Compound  Space group  Case  Method  Remark  Result
disilicon dinitride oxide (Si2ON2)  Cmc21  Ru-for-Si substitution, μ_i = μ_i(pure element) for every species  DFT-HSE06  a hybrid suits this metal reservoir poorly; not checked against measurements  E_f(q = -3, E_F = E_VBM) 20.52 eV; E_f(q = -4, E_F = E_VBM) 26.79 eV
cristobalite-like GeSe2  I-42d  F on Se's site, in the growth that favours it most, with chemical potentials relative to the elements of -3.32 eV for F and -0.42 eV for Se  r²SCAN+rVV10 with HSE06 band edges + a polaron self-interaction correction  not checked against measurements  E_f(q = 0, E_F = E_VBM) 1.15 eV; formation energy for E_F in the middle of the band gap 1.15 eV
wurtzite cadmium(II) sulfide  P63mc  Co in an interstitial position, under the most favourable growth conditions for the dopant, Δμ_Co = 0 eV relative to the elemental phase  r²SCAN+rVV10 with HSE06 band edges  a lower state may be missing; not checked against measurements  E_f(q = +2, E_F = E_VBM) -0.68 eV; E_f(q = +1, E_F = E_VBM) 0.16 eV; formation energy for E_F in the middle of the band gap 1.27 eV
zinc-blende GaAs  F-43m  C on Ga's site, in the growth that favours it most, with chemical potentials relative to the elements of 0 eV for C and -0.9 eV for Ga  r²SCAN with HSE06 band edges  not checked against measurements  E_f(q = +1, E_F = E_VBM) 3.37 eV; E_f(q = 0, E_F = E_VBM) 4.28 eV; E_f(q = -1, E_F = E_VBM) 5.51 eV; formation energy for E_F in the middle of the band gap 4.04 eV